Within hybrid DFT (HSE06), the (011) C₁₀H₂₀CaN₂O₈S₂ surface [#2] (outermost layer O, subsurface 2 H, from the bulk band edges) is found to have an EA of 0.97 eV.
the (001) CoCu₂Sr₂O₂Se₂ surface [#139] (outermost layer a half-occupied layer of Cu, subsurface Se, from the bulk band edges) was studied in hybrid DFT (HSE06), where its EA equals 3.34 eV.
Within r²SCAN+U, the (120) MnLi₂SiO₄ surface [#31] (outermost layer Li, subsurface MnO, O and LiO, from the bulk band edges) is found to have an EA of 1.02 eV.
the (011) kieserite-type ZnSeO₄·H₂O surface (outermost layer O (out of 3 O), subsurface 2 O (out of 3 O) and SeH, from the bulk band edges) was studied in DFT (r2SCAN), where its EA equals 4.66 eV.
The (0001) surface of Li2ZrF6 [P-31m] (ending in half a plane of Li over 3 F, from the bulk band edges) was studied in hybrid DFT (HSE06), where its EA equals 0.46 eV.
Within hybrid DFT (HSE06), the (101) AgCsF₃ surface [#140] (outermost layer a half-occupied layer of CsF, subsurface F, from the bulk band edges) is found to have an EA of 5.03 eV.
Within DFT (r2SCAN), a (011)-oriented surface of stranskiite (CuZn₂As₂O₈) (outermost layer Zn, subsurface O, from the bulk band edges) is found to have an EA of 5.17 eV.
Within hybrid DFT (HSE06), the (100) VCdCuO₄ surface [#63] (outermost layer O, subsurface CuCdVO₂, from the bulk band edges) is found to have an EA of 3.43 eV.
the (11-20) ternary skutterudite Rh₂Ge₃Se₃ surface [#148] (outermost layer a half-occupied layer of Rh₄Ge₂Se₂, subsurface Ge₂Se₂, from the bulk band edges) was studied in hybrid DFT (HSE06), where its EA equals 3.74 eV.
Within r²SCAN+U, the (010) Cs₂NiN₄O₁₂ surface [#2] (outermost layer O (out of 3 O), subsurface N, 2 O (out of 3 O) and O, from the bulk band edges) is found to have an EA of 3.31 eV.
the (01-11) Ce₂N₂Se surface [#164] (outermost layer N, subsurface Ce, from the bulk band edges) was studied in hybrid DFT (HSE06), where its EA equals 3.42 eV.
The (10-10) surface of CdZnSeS [P3m1] (ending in ZnS over CdSe, from the bulk band edges) was studied in hybrid DFT (HSE06), where its EA equals 4.36 eV.
The (112) surface of La2NiO4 [P42/ncm] (ending in O over half a plane of O, 2 Ni, 2 O and LaO, from the bulk band edges) was studied in hybrid DFT (HSE06), where its EA equals 1.55 eV.
Within hybrid DFT (HSE06), the (110) ordered Cd₀.₁₂₅Zn₀.₈₇₅Se surface [#216] (outermost layer Se, subsurface Zn₄Se₂, from the bulk band edges) is found to have an EA of 4.07 eV.
the (11-1) Ni₂P₂O₇ surface [#12] (outermost layer a half-occupied layer of O, subsurface a half-occupied layer of O and P, from the bulk band edges) was studied in hybrid DFT (HSE06), where its EA equals 5.10 eV.
Within hybrid DFT (HSE06), the (100) surface of Si2Se3S [Cm] (ending in 2 Se over 2 Si, from the bulk band edges) is found to have an EA of 3.28 eV.
the (010) AuCoF₆ surface [#2] (outermost layer F, subsurface F and F, from the bulk band edges) was studied in hybrid DFT (HSE06), where its EA equals 6.96 eV.
the (110) AlInCu₂S₄ surface [#82] (outermost layer CuInS₂, subsurface S, from the bulk band edges) was studied in hybrid DFT (HSE06), where its EA equals 3.99 eV.
The (10-14) surface of InCrF6 [R-3] (ending in F over F and InCrF2, from the bulk band edges) was studied in r²SCAN+U, where its EA equals 5.51 eV.
Within r²SCAN+U, the (2-1-14) GaInMnF₆ surface [#149] (outermost layer F, subsurface MnInGaF₄, from the bulk band edges) is found to have an EA of 2.96 eV.
Within DFT (r2SCAN), the (100) SnLa₂O₅ surface [#62] (outermost layer 2 O, subsurface LaSnO, from the bulk band edges) is found to have an EA of 1.78 eV.
Within hybrid DFT (HSE06), the (001) IrZn₂CuO₆ surface [#14] (outermost layer Zn, subsurface O, from the bulk band edges) is found to have an EA of 4.76 eV.
Within hybrid DFT (HSE06), the (112) TlCl₂ surface [#88] (outermost layer Cl, subsurface 2 Cl, from the bulk band edges) is found to have an EA of 4.83 eV.
The (011) surface of Sn3GeO8 [Immm] (ending in 2 O over 2 Sn, from the bulk band edges) was studied in hybrid DFT (HSE06), where its EA equals 6.44 eV.
Within hybrid DFT (HSE06), the (101) Ga₂GeS surface [#122] (outermost layer a half-occupied layer of Ga, subsurface S, Ga and S, from the bulk band edges) is found to have an EA of 3.57 eV.
Within r²SCAN+rVV10, the (10-1) C₆H₁₂Ga₄O₁₈P₆ surface [#2] (outermost layer a half-occupied layer of O, subsurface a half-occupied layer of H, a half-occupied layer of H, a half-occupied layer of O and CO, from the bulk band edges) is found to have an EA of 3.46 eV.
the (10-10) SrAs₂O₆ surface [#193] (outermost layer a half-occupied layer of SrO₂, subsurface As, from the bulk band edges) was studied in DFT (r2SCAN), where its EA equals 3.02 eV.
Within DFT (r2SCAN), the (101) L-Mg₂NF surface (outermost layer F, subsurface Mg, from the bulk band edges) is found to have an EA of 0.89 eV.
the (102) chalcopyrite GaCuS₂ surface (outermost layer GaCuS2, subsurface GaCuS2, from the bulk band edges) was studied in hybrid DFT (HSE06), where its EA equals 3.81 eV.
A (101)-oriented surface of lecontite (NH₄NaSO₄·2H₂O) (outermost layer H (out of H₅NaO₂), subsurface H (out of HO), N, H, H₂O, O (out of HO), H₄NaO₂ (out of H₅NaO₂) and O, from the bulk band edges) was studied in r²SCAN+rVV10, where its EA equals 0.62 eV.
The (110) surface of Ba4HfTi3O12 [I4mm] (ending in half a plane of O over Ba2HfTiO2, from the bulk band edges) was studied in hybrid DFT (HSE06), where its EA equals 4.01 eV.
Within DFT (r2SCAN), the (001) CoCaN surface [#131] (outermost layer a half-occupied layer of Ca, subsurface CoN, from the bulk band edges) (remark: The ionisation energy lies outside the usual range, so it may be wrong) is found to have an EA of 1.07 eV.